Calculated properties

[rSCAN] ZrGe2Si3N8 (#12) (remark: doubtful: it includes the strain energy of another functional's geometry): mixing energy relative to Ge3Si3N8 and Zr3Si3N8 in the R-3m structure = 71.28 meV per atom
[rSCAN] Zr2GeSi3N8 (C2/m) (remark: doubtful: it includes the strain energy of another functional's geometry): mixing energy relative to Ge3Si3N8 and Zr3Si3N8 in the R-3m structure = 70.35 meV per atom